First-principles data

With scalar-relativistic ωB97M-V, we obtain for an isolated pair of neutral Na and Sr atoms (lowest electronic state found, head-on collision, by centre-of-mass energy) (remark: not checked against measurements) a closest-approach distance at 1000 eV of 0.4775 Å and a closest-approach distance at 3000 eV of 0.3112 Å.

With HISS, we obtain for a regular Si-O bond near the interface of monoclinic HfO2(001) on amorphous SiO2 (0.6 Å into the amorphous SiO2 from interface 1, total charge 0, reaction: Si-O + H2 → Si-H + H-O) (remark: one path at one site in one model; the bonds that change differ from those named; may include a change elsewhere in the stack; not checked against measurements) a formation energy of the initial state from the neutral site and gas-phase H2 of 0.01 eV and a final-state energy relative to the isolated neutral site and gas-phase H2 of 1.04 eV.

With r2SCAN+rVV10//rev-vdW-DF2, we obtain for the reaction CO* → C* + O* on Al/Ni-terminated NiAl(110) precovered with 4.3 CO per nm² (0.94 nm² cell) (remark: the same calculation in rev-vdW-DF2 missed its lab check on clean surfaces' barriers) a reaction barrier measured from the adsorbed reactant of 1.61 eV, a reverse barrier referenced to the products adsorbed separately of 2.19 eV, an Ea,app (from the gas-phase reactant) of 0.19 eV and a transition-state energy relative to that on the clean surface, both referenced to the gas phase of 0.08 eV.

Calculations on an isolated system of one neutral sodium atom and one neutral manganese atom (for the lowest state found, signed by the polarity of the manganese end) with scalar-relativistic r2SCAN yield a dipole moment at R = 1.6 Å of -2.46 D, a dipole moment at R = 1.8 Å of -2.35 D, a dipole moment at R = 2 Å of -2.44 D, a dipole moment at R = 2.2 Å of -2.59 D, a dipole moment at R = 2.4 Å of -2.76 D and a dipole moment at R = 2.6 Å of -1.23 D.

Calculations on gaseous ReCl3 (name: rhenium trichloride) with r2SCAN-D4//ωB97X-D3(BJ) yield a triplet energy relative to the quintet (without ZPE) of 0.18 eV.

With r2SCAN+rVV10//rev-vdW-DF2, we obtain for CH3C(C)CH3 adsorbed on the Ru (10-15) facet (remark: the same calculation in rev-vdW-DF2 missed its lab check) a ΔEf [CH4(g)/H2(g) reference] of 2.32 eV.

With rev-vdW-DF2//r2SCAN+rVV10, we obtain for HfCl4 adsorbed on a full inhibitor layer of butylphosphonic acid (bound by BuPO3H2 → PC4H10O3* + ½ H2; 5.4 per nm²), less one molecule per cell, on clean Cu(111) (simulation cell cross-section 1.48 nm²) (remark: not checked against measurements; the adsorbed precursor has a lower state, perhaps behind a barrier; the reference layer relaxed to a lower form) a molecular ΔE_ads (negative for binding) of -0.26 eV.

Calculations on a Ti-on-B substitution in c-BN with hybrid DFT (HSE06) (remark: this method missed its lab check on levels) yield a zero-phonon transition energy for hole capture by the q = 0 defect of 3.25 eV, a lattice relaxation energy for hole capture by the 0 charge state of 0.50 eV, an average phonon energy ⟨ħω⟩ for hole trapping at a defect of charge 0 of 132 meV, a lower-bound estimate of the Huang–Rhys parameter S for hole trapping in charge state 0 of 3.8, a classical hole capture barrier (q = 0) of 3.79 eV and a luminescence peak if a centre of charge 0 captures a hole radiatively of 2.75 eV.

With DFT-PBEsol, we obtain for the band of the bend of SiH bonded to two Cl and Si (the higher in wavenumber of 2 such; one mode per cell) at the reacting site after the step SiHCl3(g) → SiHCl2* + Cl* (at two bonded surface atoms (bare Si and bare Si)) on otherwise hydrogen-terminated Si(110) surface (supercell cross-section 1.3 nm²) (remark: the product may have lower forms) a harmonic frequency ω of 742 1/cm.

Calculations on electron-impact production of S⁺ from gaseous SbS with neutral Sb and 2 free electrons in the final state with r2SCAN-D4//ωB97X-D3(BJ) (remark: not checked against measurements) yield a 0 K thermochemical limit for the reaction of 14.09 eV.

Calculations on a free-standing (101) film of 6 cation layers cut from tetragonal (P42/nmc) Hf0.5Zr0.5O2 (indexed on a 3.6 × 3.6 × 5.2 Å cell, Hf and Zr in alternate planes, bare, doped with 2 La for Hf and 1 O vacancy per 45 Å² cell, dopants in the outermost cation layer) with PBEsol on r2SCAN+rVV10 geometries (remark: the same calculation in r2SCAN+rVV10 missed its lab check; the doped film is only metastable; includes the doped film's leaving its phase with the dopants in the middle) yield an energy of segregation from the slab's innermost layers (negative when energetically favourable) of -0.666 eV per La.

Calculations on the aqueous half-reaction [MnCl3(H2O)3] + e⁻ ⇌ [MnCl3(H2O)2]⁻ + H2O with ωB97M-V/SMD//B3LYP-D4 with no outer waters and a literature proton hydration energy (remark: this method missed its lab check; the method's mean absolute error on like measurements is 0.49 V) yield a standard electrode potential relative to the standard hydrogen electrode (SHE) of 1.52 V.

With hybrid DFT (HSE06), we obtain for interstitial N in a stack of amorphous SiO2 sandwiched between W(110) electrodes, with an excess of 1.8 O per nm² (1.3 Å from the outermost electrode layer at interface 1, areal density 8.8×10¹³ cm⁻²) (remark: one site in one model) a defect-to-electrode electron transfer (Bader charge analysis) of -0.53 and a Bader charge on N of -1.76 e.

Calculations on an interstitial O atom in wurtzite GaN (spin-polarized, total moment 1 μB at charge state +1 and 0 μB at charge state 0) with HISS (remark: the same atoms are lower as another defect; other motions may carry the capture; such barriers missed their lab check, and real ones can be far lower) yield a Marcus electron-capture barrier, q = +1 of 0.36 eV.

Calculations on the tetragonal polymorph of HfO2 (P42/nmc) with 3.12% of its cation sites taken by Gd and 3.12% by Ta (relaxed lattice parameters and positions (zero stress), one Hf30GdTaO64 SQS, no configurational averaging) with r2SCAN+rVV10 (remark: not checked against measurements; the atoms moved further after the cell was relaxed, which leaves some stress; 4f levels left out) yield a computed band gap (counting any defect levels) of 4.54 eV.

With LAK on r2SCAN geometries, we obtain for diamond (Fd-3m) with N on 1.56% of the C sites (2.8×10²¹ cm⁻³) (periodic array of neutral dopants, at the undoped r2SCAN lattice, site symmetry 3m, no spin-orbit coupling) (remark: not checked against measurements) a minority-spin energy shift of the lowest split CBM component (doped minus undoped) of -0.484 eV, a spectral weight of the lowest level of the split conduction band edge (minority spin) of 29 %, a doping-induced shift of the second-lowest level of the split conduction band edge (minority spin) of -0.093 eV, a spectral weight of the 2nd-lowest sublevel of the split CB edge for minority spin of 48 %, a shift on doping of the third-lowest level into which the conduction band edge splits (minority spin) of 0.438 eV and a spectral weight of the third-lowest level into which the conduction band edge splits (minority spin) of 16 %.

Calculations on the band of the antisymmetric Si-C stretch of CH3 bonded to Si (mixed with the rock of CH3 bonded to Si; 2 modes per cell) at the reacting site after the step O-H* + SiMe3Cl → O-SiMe3* + HCl on hydroxylated α-Al2O3(0001), with 15.3 bridging OH per nm² (1.4 nm² cell) with DFT-PBEsol (remark: such values missed their lab check in r2SCAN+rVV10; the product may have lower forms) yield an intensity-weighted mean harmonic frequency of 652 1/cm.

With ωB97M-V/SMD//B3LYP-D4, we obtain for the fourth intermediate in the aqueous cleavage of the Si-N bond of Si(NH2)3-NHSiH3 (a cluster model of silicon nitride) by HF with H3PO4 (3 further explicit waters, etchant at 1 mol/L, its parts already together, associative path; at this point: adduct) a Wiberg index of the scissile Si–N bond to the leaving group of 0.67, a partial charge on the central Si from IAO population analysis of 1.78 e and an IAO charge on the leaving N of -1.19 e.

Calculations on the CCCC* → 2 C2* step on a slab of RuSi(110) (CsCl prototype) terminated by Ru/Si with harmonic transition-state theory on r2SCAN+rVV10//rev-vdW-DF2 (remark: the same calculation in rev-vdW-DF2 missed its lab check on barriers; the surface itself rearranges) yield a log10 of the forward rate constant in s⁻¹ at 200 °C of -0.7, a log10 of the forward rate constant in s⁻¹ at 300 °C of 1.7 and a log10 of the forward rate constant in s⁻¹ at 400 °C of 3.4.

Calculations on gaseous Ir(hfac)(C2H4) (name: (ethylene)(hexafluoroacetylacetonato)iridium) with PBE0-D3(BJ)//ωB97X-D3(BJ) (remark: not checked against measurements) yield a vertical ionization potential of 7.77 eV, a first adiabatic ionization energy of 7.68 eV, an EA (vertical) of 1.48 eV, an adiabatic electron affinity of 2.04 eV and an anion VDE of 2.38 eV.

Calculations on the etch step *ZnBr + HBr(g) → *ZnBr-Br + H (on 1 O) (HBr splitting its H-Br bond; once the site has reacted with 1 HBr) on bare amorphous InGaZnO4 (at a site with one Zn that starts bonded to O at 1.95, O at 2.03, O at 2.04 and Br at 2.41 Å, 1.16 nm² cell) with r2SCAN+rVV10 (remark: one patch of a glass that a learned potential made) yield a change Δp in the outward component of the cell's electric dipole moment from the starting surface to the final state with products adsorbed of -0.19 e Å.

With r2SCAN+rVV10, we obtain for sphalerite-type AlN with Mg and Ta occupying 4.17% and 2.08% of the cation sublattice, respectively (relaxed lattice parameters and positions (zero stress), one Al45Mg2TaN48 SQS, no configurational averaging) (remark: not checked against measurements) a relative energy with respect to the wurtzite phase of 62.6 meV per formula unit.

With harmonic transition-state theory on RPBE//rev-vdW-DF2, we obtain for the reaction Ti(N(CH3)2)Cp(NH)* → Ti(HN(CH3)2)CpN* on N/Ti-terminated TiN(100) (remark: further bonds break past the saddle) a log10 of the forward rate constant in s⁻¹ at 200 °C of -10.6, a log10 of the forward rate constant in s⁻¹ at 300 °C of -6.4, a log10 of the forward rate constant in s⁻¹ at 400 °C of -3.5 and a log10(k_rev/s⁻¹) at 300 °C of 4.8.

With PBE0-D3(BJ)//ωB97X-D3(BJ), we obtain for the gas-phase bond fission of NFCl yielding NF + Cl (remark: not checked against measurements) a bond dissociation energy D_0 of 2.08 eV.

Calculations on an O atom (bonded to 2 In and 1 Ga; 3.60 Å from the defect) at interstitial H (charge +1; as a hydroxyl; nearest metals Zn at 2.5 Å, In at 2.5 Å, Zn at 2.7 Å, In at 2.8 Å and Ga at 3.5 Å) in amorphous 3:1:2 indium-gallium-zinc oxide with LAK on r2SCAN geometries (remark: such values missed their lab check; a learned potential made the glass; includes a lasting rearrangement of the glass) yield an electric quadrupole coupling constant C_Q of the O-17 nucleus of 4.89 MHz.

With r2SCAN-D4//ωB97X-D3(BJ), we obtain for gaseous LaS (name: lanthanum monosulfide) (remark: not checked against measurements) a vertical ionization potential of 5.56 eV, a first adiabatic ionization energy of 5.52 eV, an EA (vertical) of 1.06 eV, an adiabatic electron affinity of 1.08 eV and an anion VDE of 1.09 eV.

With r2SCAN + Boltzmann transport with a constant mean free path, we obtain for RbCu4Se3 (P4/mmm) (r2SCAN structure) (remark: not checked against measurements) an orbital contribution to the transverse MR ratio (3-axis avg., B·λ = 100 T·nm) of 0.79 %, an orbital contribution to the transverse MR ratio (3-axis avg., B·λ = 1000 T·nm) of 34 %, a three-axis-averaged longitudinal orbital magnetoresistance at Bλ = 100 T·nm of 0.24 % and a three-axis-averaged longitudinal orbital magnetoresistance at Bλ = 1000 T·nm of 3.3 %.

Calculations on an In atom (with a share of the trapped electrons; neighbours O at 2.13, 2.28 and 2.31 Å; nearest metal In at 3.19 Å; 3.54 Å from the defect) at interstitial H (charge -1; as a hydroxyl; nearest metals Zn at 2.4 Å, Zn at 2.5 Å, In at 2.7 Å, In at 2.7 Å and In at 3.5 Å) in a-InZnO (In:Zn = 5:1) with DFT (r2SCAN) (remark: such values missed their lab check, which had only other elements; a learned potential made the glass; it may ionize in a larger cell; metals trap two of the electrons, and in HSE06 such forms are almost never as stable as charge +1; includes a lasting rearrangement of the glass) yield a ¹¹⁵In quadrupolar coupling constant C_Q of -297 MHz and an asymmetry parameter of the nuclear quadrupole interaction of 0.44.

With PBE0-D3(BJ)//ωB97X-D3(BJ), we obtain for the O-loss channel forming AsOF⁻ in DEA to gaseous AsO2F (remark: not checked against measurements) a 0 K thermochemical limit for the reaction of 1.20 eV.

Calculations on a free-standing 0.78 nm diameter [111] nanowire of cubic Al3Sc (Pm-3m) (20-atom Al15Sc5 repeat unit) with PBEsol on rescaled r2SCAN geometries (remark: run without spin, though it may be magnetic) yield a DOS at EF of 0.530 states/(eV atom).

Calculations on Mo(CH2CHCHCH2)2* → Mo(CH2CHCHCH2)(CH2CHCHCH)* + H* on Mo(110) with harmonic transition-state theory on RPBE//rev-vdW-DF2 (remark: the barrier may be far too high, as the path may not begin at the reactant's lowest pose) yield a log10 of the forward rate constant in s⁻¹ at 200 °C of 5.3, a log10 of the forward rate constant in s⁻¹ at 300 °C of 6.7, a log10 of the forward rate constant in s⁻¹ at 400 °C of 7.7 and a lg(k_rev/s⁻¹) at 300 °C, site-normalised, unit coverages of 2.2.

Calculations on the reaction CN* → C* + N* on Rh(211) with RPBE//rev-vdW-DF2 (remark: not checked against measurements) yield a ΔEr (each adsorbed species calculated separately) of -0.02 eV.